Calculations on BiNbO4 (Cmc21) with DFT-r2SCAN yield a crystal density of 7.28 g cm⁻³, a formation energy with respect to competing phases of 25 meV per atom and an energy of cohesion of 5.63 eV atom⁻¹. Experimentally, BiNbO4 (phase not stated) has a density of 7.297 g/cm³ (from XRD lattice parameters).

Calculations on ordered Ba0.5Sr1.5NbMoO6 (No. 155) with DFT-r2SCAN yield a crystal density of 6.09 g cm⁻³, a formation energy with respect to competing phases of 24 meV per atom and an energy of cohesion of 6.18 eV atom⁻¹.

Calculations on Rb2Ti3Ru3Te6 (No. 174) with DFT-r2SCAN yield a crystal density of 5.86 g cm⁻³, a formation energy with respect to competing phases of 69 meV per atom and an energy of cohesion of 4.20 eV atom⁻¹.

With DFT-r2SCAN, we obtain for MnNi2Be2 (No. 107) a crystal density of 6.48 g cm⁻³, an energy of cohesion of 4.34 eV atom⁻¹ and a Fermi-level density of states of 0.504 per eV per atom.

With DFT-r2SCAN, we obtain for Mg2VMoO6 (No. 146) a crystal density of 4.65 g cm⁻³ and an energy of cohesion of 5.65 eV atom⁻¹.

With DFT-r2SCAN, we obtain for Na2Ti2Sb2O (No. 139) a crystal density of 4.65 g cm⁻³, an energy of cohesion of 4.03 eV atom⁻¹ and a Fermi-level density of states of 0.049 per eV per atom.

With DFT-r2SCAN, we obtain for CaPt4Pb2 (I4/mcm) a crystal density of 13.99 g cm⁻³, a formation energy with respect to competing phases of 201 meV per atom, an energy of cohesion of 4.76 eV atom⁻¹ and a Fermi-level density of states of 0.42 per eV per atom.

Calculations on KNiAsO4 (No. 148) with r2SCAN+U yield a crystal density of 3.81 g cm⁻³.

With DFT-r2SCAN, we obtain for Ir2SiB (No. 62) a crystal density of 14.11 g cm⁻³, a formation energy with respect to competing phases of 177 meV per atom, an energy of cohesion of 6.59 eV atom⁻¹ and a Fermi-level density of states of 0.22 per eV per atom.

With DFT-r2SCAN, we obtain for Cs2CoMn2S4 (No. 122) a crystal density of 3.98 g cm⁻³, a formation energy with respect to competing phases of 15 meV per atom and an energy of cohesion of 3.86 eV atom⁻¹.

With DFT-r2SCAN, we obtain for RbPaF6 (No. 67) a crystal density of 4.97 g cm⁻³, a formation energy with respect to competing phases of -37 meV per atom and an energy of cohesion of 5.45 eV atom⁻¹.

With DFT-r2SCAN, we obtain for CaVO2 (No. 166) a crystal density of 4.46 g cm⁻³, a formation energy with respect to competing phases of 27 meV per atom and an energy of cohesion of 5.83 eV atom⁻¹.

With DFT-r2SCAN, we obtain for TaVCo2 (No. 225) a crystal density of 10.88 g cm⁻³, a formation energy with respect to competing phases of -12 meV per atom, an energy of cohesion of 5.71 eV atom⁻¹ and a Fermi-level density of states of 0.49 per eV per atom.

With DFT-r2SCAN, we obtain for ZnB2O4 (No. 82) a crystal density of 4.32 g cm⁻³, a formation energy with respect to competing phases of 34 meV per atom and an energy of cohesion of 5.92 eV atom⁻¹. Experimentally, ZnB2O4 (phase not stated) has a density of 4.2 g/cm³ (single crystal).

Calculations on BiCr2AsO6 (No. 146) with r2SCAN+U yield a crystal density of 5.69 g cm⁻³.

With DFT-r2SCAN, we obtain for ScMnFe (No. 74) a crystal density of 5.55 g cm⁻³, an energy of cohesion of 4.03 eV atom⁻¹ and a Fermi-level density of states of 1.051 per eV per atom.

With DFT-r2SCAN, we obtain for Fe2VGa (No. 225) a crystal density of 7.93 g cm⁻³, a formation energy with respect to competing phases of 16 meV per atom, an energy of cohesion of 4.37 eV atom⁻¹ and a Fermi-level density of states of 0.348 per eV per atom.

Calculations on KOH·4H2O (No. 1) with r2SCAN+rVV10 yield a crystal density of 1.74 g cm⁻³, a formation energy with respect to competing phases of 22 meV per atom and an energy of cohesion of 3.57 eV atom⁻¹.

With DFT-r2SCAN, we obtain for Zr3Ti2SiAs2 (No. 63) a crystal density of 6.41 g cm⁻³, an energy of cohesion of 5.63 eV atom⁻¹ and a Fermi-level density of states of 0.689 per eV per atom.

Calculations on K3Hg11 (No. 71) with DFT-r2SCAN yield a crystal density of 9.36 g cm⁻³, a formation energy with respect to competing phases of 9 meV per atom, an energy of cohesion of 0.78 eV atom⁻¹ and a Fermi-level density of states of 0.32 per eV per atom. As measured, it has a density of 10.13 g/cm³ (α-La3Al11 type, X-ray density from lattice parameters).

With r2SCAN+rVV10, we obtain for Ba2BeBiN (No. 63) a crystal density of 5.30 g cm⁻³, a formation energy with respect to competing phases of 291 meV per atom and an energy of cohesion of 4.03 eV atom⁻¹.

Calculations on LiLuAu2Cl6 (No. 2) with DFT-r2SCAN yield a crystal density of 4.98 g cm⁻³, a formation energy with respect to competing phases of 58 meV per atom and an energy of cohesion of 3.56 eV atom⁻¹.

With DFT-r2SCAN, we obtain for Fe2NiPd (No. 123) a crystal density of 9.22 g cm⁻³, a formation energy with respect to competing phases of 29 meV per atom, an energy of cohesion of 4.61 eV atom⁻¹ and a Fermi-level density of states of 0.61 per eV per atom.

With vdW-DF3-opt2, we obtain for ordered Sr0.5Ca0.5F2 (No. 166) a crystal density of 3.81 g cm⁻³ and a formation energy with respect to competing phases of 14 meV per atom.

Calculations on ScCrReB6 (No. 51) with DFT-PBE yield a crystal density of 7.05 g cm⁻³, a formation energy with respect to competing phases of 154 meV per atom, an energy of cohesion of 6.42 eV atom⁻¹ and a Fermi-level density of states of 0.33 per eV per atom.

Calculations on Bi4Co3TcO12 (Pmm2) with DFT-r2SCAN yield a crystal density of 8.00 g cm⁻³, a formation energy with respect to competing phases of 121 meV per atom and an energy of cohesion of 4.44 eV atom⁻¹.

With DFT-r2SCAN, we obtain for NaAlGeO4 (No. 62) a crystal density of 4.71 g cm⁻³, a formation energy with respect to competing phases of 53 meV per atom and an energy of cohesion of 5.23 eV atom⁻¹.

Calculations on Nb7O8 (Cmmm) with DFT-r2SCAN yield a crystal density of 6.93 g cm⁻³, a formation energy with respect to competing phases of 9 meV per atom, an energy of cohesion of 6.85 eV atom⁻¹ and a Fermi-level density of states of 0.22 per eV per atom.

With r2SCAN+rVV10, we obtain for Cs4Fe2O3Te2 (No. 164) a crystal density of 4.73 g cm⁻³, a formation energy with respect to competing phases of 46 meV per atom and an energy of cohesion of 3.85 eV atom⁻¹.

With r2SCAN+U, we obtain for Ba2CrRuO6 (No. 187) a crystal density of 6.46 g cm⁻³ and a formation energy with respect to competing phases of 16 meV per atom.

Calculations on TaRh2B2 (No. 144) with DFT-PBE yield a crystal density of 11.01 g cm⁻³, a formation energy with respect to competing phases of 227 meV per atom, an energy of cohesion of 6.76 eV atom⁻¹ and a Fermi-level density of states of 0.45 per eV per atom.

With r2SCAN+rVV10, we obtain for EuLuCuSe3 (No. 63) a crystal density of 7.63 g cm⁻³, a formation energy with respect to competing phases of -24 meV per atom and an energy of cohesion of 4.95 eV atom⁻¹.